{"compound": "Sr2ZrO4 (strontium zirconium oxide)", "space_group": "Pbam", "system": "phosphorus at the oxygen position (5-fold site), 1 out of 16", "method": "HSE06", "lattice constant a [Å]": 6.070, "lattice constant b [Å]": 10.87, "lattice constant c [Å]": 3.373, "mean distance from the doped site to its nearest neighbour [Å]": 2.576, "change in volume per atom [%]": 6.598}
{"compound": "intermetallic Ti2ZnAl3", "system": "(100)-oriented film, approximately 8 Å thick, indexed in the ordered unit cell, with Sn on the outermost Al sites", "method": "TM", "density of states within about 0.2 eV of the Fermi level [states/eV per atom]": 0.588}
{"compound": "Hf4C3 (hafnium carbide)", "space_group": "R-3m", "system": "(10-11) facet, slab thickness = 5.6 Å", "method": "N12", "work function [eV]": 4.0}
{"compound": "CrRh", "space_group": "P4/mmm", "method": "v2-sregTM", "density of states within about 0.2 eV of the Fermi level [states/eV per atom]": 0.858, "mean Fermi velocity [10⁵ m/s]": 4.364}
{"compound": "Ba2RuH6", "space_group": "Fm-3m", "system": "neutral Ru vacancy, 36-atom cell, from the pure elements", "method": "LAK", "remark": "doubtful: it includes the strain energy of another functional's geometry", "defect formation energy [eV]": 6.2}
{"compound": "Zn3InAlSe6 (zinc indium aluminum selenide)", "space_group": "R3", "system": "neutral zinc-site vacancy, 33-atom simulation cell, with respect to the elemental phases", "method": "PET-OMat-S+D3(BJ) (machine-learned potential)", "defect formation energy [eV]": 2.2}
{"compound": "intermetallic WCo8 (001) surface", "space_group": "I4/mmm", "system": "slab thickness = 7.0 Å", "method": "HSEsol", "remark": "doubtful: it includes the strain energy of another functional's geometry", "surface energy [J/m²]": 2.3}
{"compound": "UPO4Cl (001) surface", "space_group": "Cmcm", "system": "slab thickness = 7.0 Å", "method": "MS-PBEl", "net moment [μB per atom]": 0.3}
{"compound": "SrPdSb (strontium palladium antimonide)", "space_group": "P63/mmc", "system": "(11-20) facet, slab thickness = 9.0 Å", "method": "BEEF-vdW", "remark": "doubtful: it includes the strain energy of another functional's geometry", "surface energy [J/m²]": 0.8}
{"compound": "intermetallic Y2PtZn3", "space_group": "Pmm2", "system": "neutral zinc-site vacancy (next to 2 Pt and 1 Zn), calculated in a cell of 24 atoms", "method": "r²SCAN", "density of states within about 0.4 eV of the Fermi level [states/eV per atom]": 0.622}
{"compound": "ZrIr3Ge4 (zirconium iridium germanide)", "space_group": "Pm", "method": "vdW-DF2", "density of states within about 0.4 eV of the Fermi level [states/eV per atom]": 0.491}
{"compound": "CdSn2I6 (cadmium tin iodide)", "space_group": "C2/m", "method": "PET-OMAD-S+D3(BJ) (machine-learned potential)", "remark": "without LO-TO splitting", "top optical phonon [cm⁻¹]": 145}
{"compound": "Sc6WSb2 (scandium tungsten antimonide)", "space_group": "P31m", "system": "zirconium at the scandium position (11-fold site), 1 out of 18", "method": "vdW-DF-cx", "remark": "doubtful: it includes the strain energy of another functional's geometry", "substitution energy [eV]": 0.3}
{"compound": "intermetallic WMoRu5Ag", "space_group": "Amm2", "method": "SevenNet-0 (machine-learned potential)", "volume [Å³ per atom]": 15}
{"compound": "TlSbTeO6", "space_group": "P312", "system": "neutral Xe interstitial, 27-atom cell", "method": "HSE06", "computed widest gap near the Fermi level [eV]": 2.870, "computed gap between filled and empty levels [eV]": 2.870}
{"compound": "intermetallic Sc6IrCo5", "space_group": "Cmmm", "method": "HSE06", "density of states within about 0.4 eV of the Fermi level [states/eV per atom]": 0.350, "spin polarisation near the Fermi level [%]": -12.97, "largest spin moment on one atom [μB]": 1.439}